Simulation summary

formula & space group & system & functional & remark & E$_f$ [eV atom⁻¹] & measured \\
\hline
VZr5C6 & C2/m & - & PET-MAD-S 1.6 (machine-learned potential) & - & -0.92 & - \\
SrTaNiAs2 & I-4m2 & - & DFT-r2SCAN & - & -0.73 & - \\
tetragonal HfNb$_2$Cu & P4/mmm, no. 123 & - & DFT (LDA) & - & 0.11 & - \\
Hf5RhRu4 & P4/mmm & - & MACE-MPA-0 (machine-learned potential) & - & -0.82 & - \\
tetragonal MgSc$_3$Cu$_2$ & P4/mmm, no. 123 & - & DFT-r2SCAN & - & -0.21 & - \\
ZrTi2GeO8 & Cm & - & DFT-r2SCAN & - & -3.04 & - \\
cubic Zr$_4$Ag$_3$Pd$_5$Sn$_4$ & P$\bar{4}$3m, no. 215 & - & MS2 & doubtful: it includes the strain energy of another functional's geometry & -0.59 & - \\
orthorhombic W$_3$MoO$_{12}$ & Pmm2, no. 25 & - & DFT-r2SCAN & - & -2.25 & - \\
orthorhombic Pt$_2$Ge$_3$Si & Aem2, no. 39 & - & PET-OMat-S (machine-learned potential) & - & -0.29 & - \\
trigonal YGaN$_2$ & P3m1, no. 156 & - & PET-OMAD-S (machine-learned potential) & - & -0.95 & - \\
FeGa2S4 & P-3m1 & spins ferromagnetic & SOGGA11 & doubtful: it includes the strain energy of another functional's geometry & -0.42 & - \\
orthorhombic BaScAlO$_4$ & Imma, no. 74 & - & WC & doubtful: it includes the strain energy of another functional's geometry & -2.95 & - \\
SrSnSe2 & P4/mmm & - & vdW-DF & - & -1.45 & - \\
tetragonal CaCoSb$_2$ & P4/nmm, no. 129 & - & rMS-RPBEl & doubtful: it includes the strain energy of another functional's geometry & -0.44 & - \\
tetragonal HfTi$_3$N$_2$ & P4mm, no. 99 & - & PET-OMat-S (machine-learned potential) & - & -1.24 & - \\
trigonal CsRbMgCrH$_6$ & P3m1, no. 156 & spins ferromagnetic & DFT-r2SCAN & - & -0.26 & - \\
alpha-Bi$_2$SeO$_5$ & - & - & MACE-MPA-0+D3(BJ) (machine-learned potential) & - & -1.39 & formation enthalpy = -959.49 kJ/mol, or -1.2431 eV/atom (298.15 K, solution reaction calorimetry) \\
cubic FeNbF$_6$ & Fm$\bar{3}$m, no. 225 & spins ferromagnetic & DFT-r2SCAN & doubtful: it includes the strain energy of another functional's geometry & -2.91 & - \\
orthorhombic Nb$_2$PtAg$_3$ & Pmm2, no. 25 & - & SCAN & doubtful: it includes the strain energy of another functional's geometry & -0.03 & - \\
BaCaGeS4 & P21/m, monoclinic & - & PET-OMAD-S (machine-learned potential) & - & -1.46 & - \\
orthorhombic TaTi$_3$SiC$_2$ & Cmcm, no. 63 & - & DFT-r2SCAN & - & -0.89 & - \\
hexagonal NbIrCo & P6$_3$/mmc, no. 194 & - & AM05 & - & -0.39 & - \\
trigonal VSn$_4$S$_{10}$ & P$\bar{3}$m1, no. 164 & - & rMS-RPBEl & doubtful: it includes the strain energy of another functional's geometry & -0.34 & - \\
monoclinic Mg$_4$CdSnS$_6$ & P2/m, no. 10 & - & DFT-HSE06 & - & -1.19 & - \\